Relaxed structures from a DFT study of the etch step (*N)2GeF2 + HF(g) + H2O(g) → (*N)GeF3···*NH + H2O(g) (HF adding across the Ge-N back bond, with H2O as the proton's relay; once the site has reacted with 1 HF; Ge in place of the reacting Si atom; the site also has a dative bond to *NH2) on β-Si3N4(0001) with 6.0 NH2 and 6.0 NH per nm²

They can include metastable forms, forms that only their symmetry keeps from distorting, and reference structures, such as a clean host or a free molecule. Many lattices were held, and may come from another functional. Learned potentials proposed many of the starting structures, and made any amorphous part.

A slab (3 F, 1 Ge, 47 H, 68 N, 1 O and 44 Si atoms), relaxed in r2SCAN+rVV10 with the first 60 atoms held:
164
Lattice="13.1581 0 0 -6.5791 11.3953 0 0 0 25" pbc="T T F"
H 10.907 0.976 6
H 6.859 1.361 6
H 1.971 1.461 6
H 4.328 4.775 6
H 0.28 5.159 6
H 8.55 5.26 6
H -2.251 8.573 6
H 6.859 8.958 6
H 1.971 9.058 6
H 4.546 1.866 6.36
H -0.657 2.727 6.36
H 9.269 3.005 6.359
H -2.033 5.664 6.36
H 5.922 6.525 6.36
H 2.689 6.803 6.359
H 4.546 9.463 6.36
H -0.657 10.323 6.36
H -3.89 10.602 6.359
N 8.772 0 7.197
Si 10.487 0.212 7.197
Si 7.731 1.379 7.197
Si 1.52 2.207 7.197
N -0.203 2.392 7.197
N 4.609 2.426 7.197
N 8.752 2.779 7.197
N 2.193 3.798 7.197
Si 3.908 4.011 7.197
Si 1.152 5.177 7.197
Si 8.099 6.006 7.197
N -1.97 6.225 7.197
N 6.376 6.191 7.197
N 2.173 6.577 7.197
N -4.386 7.597 7.197
Si -2.672 7.809 7.197
Si 7.731 8.975 7.197
Si 1.52 9.804 7.197
N -0.203 9.989 7.197
N 4.609 10.023 7.197
N -4.406 10.375 7.197
N 4.386 0 8.649
N 10.985 1.02 8.649
N 1.97 1.372 8.649
N 6.783 1.406 8.649
Si 5.059 1.591 8.649
Si -1.152 2.42 8.649
Si 9.251 3.586 8.649
N -2.193 3.799 8.649
N 4.406 4.818 8.649
N 0.203 5.205 8.649
N 8.549 5.171 8.649
Si -1.52 5.389 8.649
Si 5.427 6.218 8.649
Si 2.672 7.384 8.649
N 4.386 7.597 8.649
N -2.173 8.617 8.649
N 1.97 8.969 8.649
N 6.782 9.003 8.649
Si 5.059 9.188 8.649
Si -1.152 10.017 8.649
Si -3.908 11.183 8.649
Si 10.497 0.19 10.098
Si 7.747 1.375 10.076
Si 1.511 2.192 10.141
N -0.221 2.403 10.096
N 4.62 2.422 10.086
N 8.758 2.785 10.092
N 2.193 3.787 10.137
Si 3.909 4.004 10.101
Si 1.162 5.177 10.103
Si 8.085 6.012 10.099
N -1.944 6.225 10.095
N 6.362 6.191 10.09
N 2.175 6.586 10.095
N -4.381 7.595 10.119
Si -2.664 7.807 10.105
Si 7.739 8.981 10.098
Si 1.508 9.798 10.103
N -0.217 9.994 10.1
N 4.624 10.008 10.097
N -4.396 10.381 10.098
N 2.202 11.389 10.113
N 6.793 1.374 11.517
Si 5.075 1.592 11.536
Si -1.223 2.427 11.493
Si 9.229 3.616 11.543
N 4.4 4.82 11.543
N 1.971 8.976 11.55
N 6.79 8.975 11.543
N 4.374 0.015 11.632
N 10.99 0.994 11.561
N 1.919 1.348 11.597
N 10.943 3.825 11.616
N 0.226 5.177 11.567
N 8.526 5.18 11.552
Si -1.492 5.404 11.554
Si 5.42 6.207 11.552
Si 2.667 7.398 11.555
N 4.385 7.591 11.648
N -2.185 8.617 11.561
Si 5.08 9.17 11.553
Si -1.171 10.023 11.559
Si -3.925 11.188 11.572
Si 7.763 1.322 12.922
N 4.686 2.507 12.928
N 8.728 2.716 12.905
N 6.42 6.186 12.937
N -1.993 6.269 12.942
N 2.163 6.536 12.946
N -0.161 10.025 12.938
N 4.59 10.033 12.946
N -4.453 10.297 12.931
Si 10.475 0.187 13.027
N -0.305 2.46 12.984
Si 3.943 4.05 13.025
Si 1.175 5.153 13.033
Si 8.111 5.988 13.03
Si -2.698 7.828 13.02
Si 7.703 8.931 13.018
Si 1.523 9.776 13.029
N 2.191 11.37 13.117
N 2.244 3.814 13.23
N 8.763 7.58 13.152
Ge 1.589 2.11 13.313
H -0.424 3.374 13.463
H 4.224 1.868 13.582
H -2.44 5.631 13.604
H 2.912 6.516 13.64
H 6.066 6.837 13.638
H 4.161 9.4 13.625
H -0.857 1.854 13.659
H 9.255 2.884 13.757
H -0.725 9.826 13.766
H -4.068 10.675 13.789
F 2.896 1.101 14.127
H 6.056 2.146 14.302
N 11.049 0.993 14.438
N 4.365 4.943 14.438
N 0.135 4.994 14.391
N 8.709 5.204 14.443
N 6.724 8.83 14.432
N 6.84 1.5 14.463
N -2.153 8.627 14.464
N 2.081 9.014 14.454
H 5.338 5.127 14.634
H -0.594 5.662 14.583
H 6.06 9.566 14.621
H 1.801 8.067 14.66
H 6.493 0.624 14.849
H 8.44 4.292 14.789
H 11.667 0.471 15.046
H 10.376 1.519 15.003
F 0.915 1.966 14.998
H -1.402 8.175 14.969
H 7.607 1.909 15.143
H -2.863 8.935 15.114
H 0.492 4.522 15.21
H 8.887 5.828 15.219
H 3.864 4.651 15.267
H 7.205 8.539 15.273
H 2.078 9.619 15.274
F 8.818 2.311 15.756
H 8.678 0.777 16.369
O 1.835 11.241 16.572
H 1.803 11.195 17.531

A slab (2 F, 1 Ge, 44 H, 68 N and 44 Si atoms), relaxed in r2SCAN+rVV10 with the first 60 atoms held:
159
Lattice="13.1581 0 0 -6.5791 11.3953 0 0 0 25" pbc="T T F"
H 10.907 0.976 6
H 6.859 1.361 6
H 1.971 1.461 6
H 4.328 4.775 6
H 0.28 5.159 6
H 8.55 5.26 6
H -2.251 8.573 6
H 6.859 8.958 6
H 1.971 9.058 6
H 4.546 1.866 6.36
H -0.657 2.727 6.36
H 9.269 3.005 6.359
H -2.033 5.664 6.36
H 5.922 6.525 6.36
H 2.689 6.803 6.359
H 4.546 9.463 6.36
H -0.657 10.323 6.36
H -3.89 10.602 6.359
N 8.772 0 7.197
Si 10.487 0.212 7.197
Si 7.731 1.379 7.197
Si 1.52 2.207 7.197
N -0.203 2.392 7.197
N 4.609 2.426 7.197
N 8.752 2.779 7.197
N 2.193 3.798 7.197
Si 3.908 4.011 7.197
Si 1.152 5.177 7.197
Si 8.099 6.006 7.197
N -1.97 6.225 7.197
N 6.376 6.191 7.197
N 2.173 6.577 7.197
N -4.386 7.597 7.197
Si -2.672 7.809 7.197
Si 7.731 8.975 7.197
Si 1.52 9.804 7.197
N -0.203 9.989 7.197
N 4.609 10.023 7.197
N -4.406 10.375 7.197
N 4.386 0 8.649
N 10.985 1.02 8.649
N 1.97 1.372 8.649
N 6.783 1.406 8.649
Si 5.059 1.591 8.649
Si -1.152 2.42 8.649
Si 9.251 3.586 8.649
N -2.193 3.799 8.649
N 4.406 4.818 8.649
N 0.203 5.205 8.649
N 8.549 5.171 8.649
Si -1.52 5.389 8.649
Si 5.427 6.218 8.649
Si 2.672 7.384 8.649
N 4.386 7.597 8.649
N -2.173 8.617 8.649
N 1.97 8.969 8.649
N 6.782 9.003 8.649
Si 5.059 9.188 8.649
Si -1.152 10.017 8.649
Si -3.908 11.183 8.649
Si 10.493 0.191 10.097
Si 7.741 1.376 10.094
Si 1.514 2.193 10.138
N -0.219 2.402 10.094
N 4.625 2.42 10.09
N 8.759 2.785 10.091
N 2.194 3.789 10.137
Si 3.912 4.001 10.102
Si 1.162 5.177 10.102
Si 8.083 6.015 10.095
N -1.948 6.223 10.092
N 6.361 6.196 10.089
N 2.171 6.589 10.095
N -4.382 7.597 10.124
Si -2.664 7.805 10.103
Si 7.742 8.987 10.1
Si 1.501 9.8 10.101
N -0.221 9.989 10.096
N 4.624 10.011 10.095
N -4.391 10.384 10.098
N 2.2 11.387 10.12
N 6.809 1.389 11.542
Si 5.093 1.601 11.549
Si -1.223 2.43 11.486
Si 9.225 3.615 11.539
N 4.389 4.833 11.539
N 8.523 5.184 11.549
Si -1.496 5.401 11.549
Si 5.412 6.216 11.545
N 6.794 8.987 11.548
Si 5.083 9.176 11.549
N 4.389 0.016 11.65
N 10.989 0.996 11.563
N 1.927 1.349 11.589
N 10.941 3.823 11.611
N 0.223 5.174 11.566
Si 2.662 7.399 11.555
N 4.379 7.601 11.643
N -2.176 8.609 11.557
N 1.949 8.972 11.555
Si -1.171 10.016 11.559
Si -3.913 11.193 11.573
N 4.704 2.539 12.917
N 8.741 2.725 12.915
N 6.415 6.214 12.927
N -2.015 6.261 12.926
N 2.165 6.532 12.945
N -0.164 9.999 12.941
N 4.579 10.039 12.936
N -4.459 10.319 12.933
Si 10.459 0.19 13.02
Si 7.718 1.359 13.015
N -0.287 2.47 12.967
Si 3.943 4.055 13.022
Si 1.173 5.151 13.029
Si 8.105 6.012 13.01
Si -2.684 7.839 13.027
Si 7.714 8.946 13.021
Si 1.526 9.798 13.018
N 2.241 3.814 13.246
N 8.773 7.588 13.18
N 2.184 11.392 13.155
Ge 1.625 2.093 13.31
H -0.414 3.378 13.455
H -0.803 1.853 13.628
H 4.355 1.902 13.633
H -2.397 5.624 13.623
H 2.927 6.491 13.626
H 6.073 6.885 13.617
H 4.158 9.399 13.613
H -0.532 10.637 13.646
H 9.266 3.004 13.733
H -3.884 10.512 13.746
F 2.933 1.13 14.126
N 0.119 5.017 14.386
N 4.355 4.97 14.43
N 8.625 5.157 14.436
N -2.231 8.69 14.447
N 6.713 8.838 14.427
N 2.109 8.991 14.426
N 11.061 0.937 14.46
N 6.776 1.308 14.452
H 5.327 5.173 14.609
H -0.547 5.751 14.58
H 1.8 8.046 14.608
H -1.256 8.865 14.638
H 6.049 9.584 14.578
H 6.106 2.032 14.661
H 8.079 4.339 14.677
H 11.821 0.524 14.982
F 0.884 1.873 14.969
H 10.477 1.502 15.057
H 0.512 4.601 15.22
H 8.69 5.766 15.243
H 7.214 0.927 15.277
H 3.871 4.665 15.265
H -2.759 8.496 15.285
H 7.224 8.637 15.277
H 2.138 9.549 15.268

A slab (3 F, 1 Ge, 47 H, 68 N, 1 O and 44 Si atoms), relaxed in r2SCAN+rVV10 with the first 60 atoms held:
164
Lattice="13.1581 0 0 -6.5791 11.3953 0 0 0 25" pbc="T T F"
H 10.907 0.976 6
H 6.859 1.361 6
H 1.971 1.461 6
H 4.328 4.775 6
H 0.28 5.159 6
H 8.55 5.26 6
H -2.251 8.573 6
H 6.859 8.958 6
H 1.971 9.058 6
H 4.546 1.866 6.36
H -0.657 2.727 6.36
H 9.269 3.005 6.359
H -2.033 5.664 6.36
H 5.922 6.525 6.36
H 2.689 6.803 6.359
H 4.546 9.463 6.36
H -0.657 10.323 6.36
H -3.89 10.602 6.359
N 8.772 0 7.197
Si 10.487 0.212 7.197
Si 7.731 1.379 7.197
Si 1.52 2.207 7.197
N -0.203 2.392 7.197
N 4.609 2.426 7.197
N 8.752 2.779 7.197
N 2.193 3.798 7.197
Si 3.908 4.011 7.197
Si 1.152 5.177 7.197
Si 8.099 6.006 7.197
N -1.97 6.225 7.197
N 6.376 6.191 7.197
N 2.173 6.577 7.197
N -4.386 7.597 7.197
Si -2.672 7.809 7.197
Si 7.731 8.975 7.197
Si 1.52 9.804 7.197
N -0.203 9.989 7.197
N 4.609 10.023 7.197
N -4.406 10.375 7.197
N 4.386 0 8.649
N 10.985 1.02 8.649
N 1.97 1.372 8.649
N 6.783 1.406 8.649
Si 5.059 1.591 8.649
Si -1.152 2.42 8.649
Si 9.251 3.586 8.649
N -2.193 3.799 8.649
N 4.406 4.818 8.649
N 0.203 5.205 8.649
N 8.549 5.171 8.649
Si -1.52 5.389 8.649
Si 5.427 6.218 8.649
Si 2.672 7.384 8.649
N 4.386 7.597 8.649
N -2.173 8.617 8.649
N 1.97 8.969 8.649
N 6.782 9.003 8.649
Si 5.059 9.188 8.649
Si -1.152 10.017 8.649
Si -3.908 11.183 8.649
Si 10.498 0.198 10.103
Si 7.747 1.377 10.093
Si 1.509 2.195 10.128
N -0.224 2.406 10.11
N 4.625 2.425 10.084
N 8.758 2.79 10.094
N 2.19 3.785 10.14
Si 3.911 4.003 10.109
Si 1.16 5.179 10.104
Si 8.073 6.008 10.101
N -1.953 6.225 10.087
N 6.35 6.19 10.101
N 2.175 6.587 10.094
N 8.77 7.591 10.121
Si -2.667 7.804 10.1
Si 7.742 8.978 10.086
Si 1.509 9.799 10.105
N -0.213 9.979 10.087
N 4.633 10.015 10.101
N -4.375 10.361 10.086
N 2.207 11.388 10.116
N 6.818 1.393 11.538
Si 5.11 1.603 11.534
Si -1.232 2.449 11.511
Si 9.21 3.622 11.548
Si -1.505 5.409 11.545
Si -1.158 10.004 11.546
Si -3.857 11.181 11.528
N 4.421 0.019 11.6
N 10.997 1.004 11.57
N 1.921 1.307 11.558
N 10.927 3.837 11.603
N 4.37 4.814 11.566
N 0.215 5.185 11.565
N 8.507 5.194 11.564
Si 5.393 6.202 11.562
Si 2.664 7.401 11.556
N 4.381 7.606 11.637
N -2.18 8.605 11.55
N 1.948 8.969 11.559
N 6.803 9.01 11.551
Si 5.076 9.185 11.562
N 4.661 2.498 12.898
N 8.73 2.732 12.921
N 6.393 6.233 12.948
N -2.016 6.265 12.926
N 2.191 6.505 12.936
Si 7.805 8.985 12.942
N -0.168 9.994 12.925
N -4.28 10.284 12.913
Si 10.451 0.205 13.027
Si 7.718 1.356 13.018
N -0.339 2.555 13.039
Si 3.888 4.003 13.048
Si 1.169 5.145 13.027
Si 8.078 6.021 13.027
Si -2.674 7.839 13.04
Si 1.52 9.792 13.039
N 4.601 10.053 12.962
N 2.179 11.384 13.126
Ge 1.528 1.997 13.229
N 2.168 3.755 13.242
N 8.765 7.6 13.16
H -0.454 3.491 13.463
H 4.374 1.873 13.646
H -2.359 5.631 13.643
H 2.945 6.497 13.625
H -0.896 1.942 13.705
H 5.932 6.727 13.719
H 4.257 9.4 13.667
H -0.542 10.593 13.657
H 9.112 3.132 13.769
H -4.166 10.834 13.76
F 0.636 0.648 14.153
F 2.819 1.394 14.371
N 0.121 5.096 14.404
N 11.002 1.04 14.451
N 6.775 1.309 14.45
N 4.299 4.812 14.491
N 8.602 5.193 14.461
N -2.153 8.481 14.545
N 1.953 9.025 14.492
N 6.9 9.247 14.484
H 6.529 10.202 14.474
H -0.499 5.877 14.57
H 1.879 8.028 14.606
H -1.15 8.624 14.607
H 6.144 2.059 14.693
H 5.137 5.324 14.7
H 6.077 8.538 14.727
H 7.973 4.481 14.812
H 10.281 1.578 14.916
H -2.602 9.331 14.859
H 11.403 0.408 15.138
F 5.059 7.691 15.054
H 3.627 4.846 15.239
H 8.838 5.83 15.214
H 7.571 9.192 15.25
H 2.58 9.454 15.162
H 7.18 0.855 15.256
H 0.566 4.788 15.259
H 4.563 8.92 15.945
O 4.338 9.822 16.298
H 4.247 9.712 17.248

A slab (3 F, 1 Ge, 47 H, 68 N, 1 O and 44 Si atoms), relaxed in r2SCAN+rVV10 with the first 60 atoms held:
164
Lattice="13.1581 0 0 -6.5791 11.3953 0 0 0 25" pbc="T T F"
H 10.907 0.976 6
H 6.859 1.361 6
H 1.971 1.461 6
H 4.328 4.775 6
H 0.28 5.159 6
H 8.55 5.26 6
H -2.251 8.573 6
H 6.859 8.958 6
H 1.971 9.058 6
H 4.546 1.866 6.36
H -0.657 2.727 6.36
H 9.269 3.005 6.359
H -2.033 5.664 6.36
H 5.922 6.525 6.36
H 2.689 6.803 6.359
H 4.546 9.463 6.36
H -0.657 10.323 6.36
H -3.89 10.602 6.359
N 8.772 0 7.197
Si 10.487 0.212 7.197
Si 7.731 1.379 7.197
Si 1.52 2.207 7.197
N -0.203 2.392 7.197
N 4.609 2.426 7.197
N 8.752 2.779 7.197
N 2.193 3.798 7.197
Si 3.908 4.011 7.197
Si 1.152 5.177 7.197
Si 8.099 6.006 7.197
N -1.97 6.225 7.197
N 6.376 6.191 7.197
N 2.173 6.577 7.197
N -4.386 7.597 7.197
Si -2.672 7.809 7.197
Si 7.731 8.975 7.197
Si 1.52 9.804 7.197
N -0.203 9.989 7.197
N 4.609 10.023 7.197
N -4.406 10.375 7.197
N 4.386 0 8.649
N 10.985 1.02 8.649
N 1.97 1.372 8.649
N 6.783 1.406 8.649
Si 5.059 1.591 8.649
Si -1.152 2.42 8.649
Si 9.251 3.586 8.649
N -2.193 3.799 8.649
N 4.406 4.818 8.649
N 0.203 5.205 8.649
N 8.549 5.171 8.649
Si -1.52 5.389 8.649
Si 5.427 6.218 8.649
Si 2.672 7.384 8.649
N 4.386 7.597 8.649
N -2.173 8.617 8.649
N 1.97 8.969 8.649
N 6.782 9.003 8.649
Si 5.059 9.188 8.649
Si -1.152 10.017 8.649
Si -3.908 11.183 8.649
Si 10.495 0.19 10.099
Si 7.744 1.376 10.089
Si 1.512 2.193 10.139
N -0.22 2.399 10.094
N 4.623 2.421 10.089
N 8.757 2.785 10.088
N 2.193 3.787 10.137
Si 3.91 4.003 10.102
Si 1.163 5.178 10.102
Si 8.082 6.012 10.099
N -1.945 6.227 10.089
N 6.36 6.194 10.09
N 2.173 6.589 10.095
N -4.382 7.596 10.123
Si -2.666 7.805 10.101
Si 7.74 8.984 10.1
Si 1.504 9.799 10.103
N -0.221 9.99 10.099
N 4.623 10.008 10.096
N -4.391 10.383 10.1
N 2.2 11.386 10.117
N 6.807 1.385 11.537
Si 5.091 1.603 11.544
Si -1.227 2.424 11.486
Si 9.23 3.618 11.534
N 4.385 4.832 11.54
Si -1.494 5.395 11.54
N 6.793 8.981 11.547
N 10.99 0.99 11.564
N 1.919 1.347 11.595
N 10.944 3.822 11.592
N 0.225 5.179 11.565
N 8.522 5.182 11.551
Si 5.414 6.213 11.55
Si 2.662 7.398 11.557
N 4.38 7.598 11.647
N -2.18 8.614 11.558
N 1.947 8.971 11.557
Si 5.081 9.175 11.553
Si -1.171 10.021 11.559
Si -3.917 11.192 11.574
N 4.385 0.019 11.652
N 4.7 2.54 12.911
N 8.762 2.724 12.901
N -2.02 6.245 12.917
N 6.417 6.199 12.932
N 2.164 6.533 12.948
N -0.167 10 12.942
N 4.581 10.037 12.94
N -4.456 10.307 12.932
Si 10.465 0.192 13.033
Si 7.75 1.36 12.984
N -0.309 2.476 12.975
Si 3.935 4.058 13.024
Si 1.168 5.155 13.034
Si 8.107 5.992 13.028
Si -2.695 7.815 13.004
Si 7.707 8.936 13.024
Si 1.525 9.794 13.025
N 2.182 11.384 13.141
N 2.233 3.814 13.246
N 8.769 7.583 13.173
Ge 1.589 2.103 13.303
H -0.428 3.393 13.45
H -0.852 1.876 13.649
H 4.355 1.909 13.631
H -2.461 5.61 13.585
H 2.922 6.498 13.633
H 6.066 6.852 13.634
H 4.169 9.399 13.623
H 9.318 2.912 13.729
H -0.615 10.454 13.735
H -3.993 10.598 13.783
F 2.93 1.132 14.125
H 6.256 2.336 14.436
N 0.115 5.012 14.385
N 4.353 4.958 14.435
N 8.696 5.202 14.442
N 6.718 8.837 14.433
N 2.095 8.999 14.439
N 11.043 0.976 14.455
N 6.921 1.567 14.519
N -2.161 8.578 14.487
H 5.326 5.145 14.628
H -0.603 5.697 14.56
H 1.806 8.05 14.626
H -1.159 8.475 14.624
H 6.06 9.583 14.604
H 8.413 4.285 14.76
H 6.398 0.782 14.92
H 11.762 0.524 15.006
F 0.887 1.844 14.959
H 10.39 1.471 15.059
H -2.027 10.258 15.147
H 0.485 4.586 15.224
H 8.805 5.815 15.239
H 4.123 0.331 15.31
H 7.964 2.003 15.34
H 3.857 4.666 15.268
H -2.633 8.15 15.279
H 7.214 8.59 15.279
H 2.113 9.564 15.278
O -1.719 11.127 15.5
F 8.824 2.42 15.815

A slab (2 F, 1 Ge, 44 H, 68 N and 44 Si atoms), relaxed in r2SCAN+rVV10 with the first 60 atoms held:
159
Lattice="13.1581 0 0 -6.5791 11.3953 0 0 0 25" pbc="T T F"
H 10.907 0.976 6
H 6.859 1.361 6
H 1.971 1.461 6
H 4.328 4.775 6
H 0.28 5.159 6
H 8.55 5.26 6
H -2.251 8.573 6
H 6.859 8.958 6
H 1.971 9.058 6
H 4.546 1.866 6.36
H -0.657 2.727 6.36
H 9.269 3.005 6.359
H -2.033 5.664 6.36
H 5.922 6.525 6.36
H 2.689 6.803 6.359
H 4.546 9.463 6.36
H -0.657 10.323 6.36
H -3.89 10.602 6.359
N 8.772 0 7.197
Si 10.487 0.212 7.197
Si 7.731 1.379 7.197
Si 1.52 2.207 7.197
N -0.203 2.392 7.197
N 4.609 2.426 7.197
N 8.752 2.779 7.197
N 2.193 3.798 7.197
Si 3.908 4.011 7.197
Si 1.152 5.177 7.197
Si 8.099 6.006 7.197
N -1.97 6.225 7.197
N 6.376 6.191 7.197
N 2.173 6.577 7.197
N -4.386 7.597 7.197
Si -2.672 7.809 7.197
Si 7.731 8.975 7.197
Si 1.52 9.804 7.197
N -0.203 9.989 7.197
N 4.609 10.023 7.197
N -4.406 10.375 7.197
N 4.386 0 8.649
N 10.985 1.02 8.649
N 1.97 1.372 8.649
N 6.783 1.406 8.649
Si 5.059 1.591 8.649
Si -1.152 2.42 8.649
Si 9.251 3.586 8.649
N -2.193 3.799 8.649
N 4.406 4.818 8.649
N 0.203 5.205 8.649
N 8.549 5.171 8.649
Si -1.52 5.389 8.649
Si 5.427 6.218 8.649
Si 2.672 7.384 8.649
N 4.386 7.597 8.649
N -2.173 8.617 8.649
N 1.97 8.969 8.649
N 6.782 9.003 8.649
Si 5.059 9.188 8.649
Si -1.152 10.017 8.649
Si -3.908 11.183 8.649
Si 10.493 0.191 10.097
Si 7.742 1.376 10.094
Si 1.514 2.194 10.138
N -0.219 2.402 10.093
N 4.625 2.42 10.09
N 8.759 2.785 10.091
N 2.194 3.789 10.137
Si 3.912 4.001 10.102
Si 1.162 5.177 10.102
Si 8.083 6.015 10.095
N -1.947 6.223 10.092
N 6.361 6.195 10.089
N 2.171 6.589 10.095
N -4.382 7.597 10.124
Si -2.663 7.805 10.104
Si 7.742 8.987 10.1
Si 1.501 9.8 10.101
N -0.221 9.989 10.096
N 4.624 10.01 10.095
N -4.391 10.384 10.098
N 2.2 11.387 10.12
N 6.81 1.39 11.543
Si 5.093 1.601 11.549
Si -1.223 2.43 11.486
Si 9.225 3.615 11.539
N 4.389 4.833 11.539
N 8.523 5.183 11.549
Si -1.496 5.401 11.549
Si 5.412 6.215 11.545
N 6.794 8.987 11.548
Si 5.083 9.175 11.549
N 4.389 0.016 11.65
N 10.99 0.996 11.564
N 1.927 1.349 11.589
N 10.941 3.823 11.611
N 0.224 5.174 11.566
Si 2.662 7.399 11.555
N 4.379 7.6 11.643
N -2.175 8.609 11.557
N 1.949 8.972 11.555
Si -1.171 10.016 11.559
Si -3.913 11.193 11.573
N 4.705 2.539 12.917
N 8.743 2.725 12.914
N 6.416 6.213 12.927
N -2.015 6.262 12.926
N 2.165 6.532 12.945
N -0.164 10.001 12.941
N 4.578 10.037 12.936
N -4.459 10.319 12.932
Si 10.459 0.189 13.02
Si 7.718 1.36 13.015
N -0.287 2.47 12.968
Si 3.943 4.055 13.023
Si 1.173 5.151 13.029
Si 8.106 6.011 13.01
Si -2.684 7.839 13.027
Si 7.714 8.945 13.021
Si 1.526 9.798 13.018
N 2.241 3.815 13.246
N 8.773 7.588 13.18
N 2.184 11.392 13.156
Ge 1.625 2.093 13.31
H -0.414 3.379 13.454
H -0.804 1.856 13.63
H 4.357 1.903 13.634
H -2.399 5.625 13.622
H 2.926 6.493 13.626
H 6.074 6.883 13.618
H 4.155 9.398 13.611
H -0.531 10.64 13.645
H 9.281 2.992 13.729
H -3.883 10.511 13.746
F 2.933 1.13 14.125
N 0.119 5.016 14.387
N 4.355 4.969 14.431
N 8.628 5.157 14.434
N -2.232 8.691 14.446
N 6.712 8.837 14.427
N 2.109 8.991 14.426
N 11.059 0.937 14.46
N 6.777 1.309 14.452
H 5.327 5.171 14.612
H -0.547 5.749 14.582
H 1.798 8.048 14.61
H -1.258 8.872 14.636
H 6.046 9.582 14.574
H 6.109 2.035 14.661
H 8.091 4.332 14.671
H 11.823 0.525 14.98
F 0.885 1.875 14.969
H 10.467 1.484 15.066
H 0.512 4.597 15.219
H 8.686 5.764 15.244
H 7.214 0.928 15.277
H 3.869 4.665 15.265
H -2.76 8.501 15.285
H 7.224 8.643 15.278
H 2.14 9.551 15.267
